- orthorhombic MoCr$_5$AlGa (space group Pmm2, No. 25), superlattice with 1/1 periodicity: DFT-r2SCAN crystal density 7.576 g/cm³, avg. NN distance r$_{NN}$ 2.347 Å, lattice parameter along the a axis 4.615 Å, b-axis lattice constant 4.618 Å, unit-cell edge length c 4.655 Å, mean bond length at the Ga site for 12-fold coordination 2.591 Å